Simulation summary

## radium lanthanum silver telluride (RaLaAgTe3) in #63
r2SCAN+rVV10 results
4d orbital population per Ag atom (occupied states): 9.9
mean energy of the filled silver 4d states measured from the valence band edge: -3.98 eV
5d orbital population per La atom (occupied states): 1.9
4f orbital population per La atom (occupied states): 0.2
mean energy of the filled lanthanum 4f states measured from the valence band edge: -1.02 eV
5s orbital population per Te atom (occupied states): 1.8

## C4H6FKN2O6S in #2
r2SCAN+rVV10 results
stiffness coefficient c24: 0.7 GPa
stiffness coefficient c25: -1.6 GPa
stiffness coefficient c26: 3.8 GPa
stiffness coefficient c34: 1.2 GPa
stiffness coefficient c35: -2.4 GPa
stiffness coefficient c36: 0.0 GPa

## Mn6Rh5Pt in Immm
r2SCAN results
density of states at the Fermi level: 0.52 per eV per atom

## La2CuIrO6 in C2/m
r2SCAN+U results
calculated energy gap: 0.34 eV